Crystal; Case; Theory; Remark; Result
an isolated pair of neutral V and Pb atoms; lowest electronic state found, relative to the separate atoms; scalar-relativistic ωB97M-V; not checked against measurements; "potential energy of interaction with the atoms 0.3 Å apart 10482.4 eV; potential energy of interaction with the atoms 0.35 Å apart 6993.1 eV; potential energy of interaction with the atoms 0.4 Å apart 4778.8 eV; potential energy of interaction with the atoms 0.45 Å apart 3379.7 eV; potential energy of interaction with the atoms 0.5 Å apart 2461.5 eV; potential energy of interaction with the atoms 0.6 Å apart 1363.6 eV"
neutral He atom interacting with a neutral Hf atom in vacuum; lowest-energy state found, with respect to the isolated atoms; scalar-relativistic Hartree-Fock; not checked against measurements; "potential energy of interaction with the atoms 0.35 Å apart 655.3 eV; potential energy of interaction with the atoms 0.4 Å apart 463.7 eV; potential energy of interaction with the atoms 0.45 Å apart 335.5 eV; potential energy of interaction with the atoms 0.5 Å apart 246.6 eV"